Simulation summary

beta-silicon nitride, C_i, charge -1, spin 1/2, about Cs symmetry, nucleus: N with 3 Si at 1.73 to 1.74 Å, 3.47 Å from the atom with the most spin, mean of 2 alike / r²SCAN on HSE06 geometries (remark: in a test radical the isotropic part was over 25% off the all-electron value) / ¹⁴N isotropic hyperfine coupling constant 2.94 MHz / nitrogen-14 anisotropic hyperfine parameter (A∥ − a)/2 0.35 MHz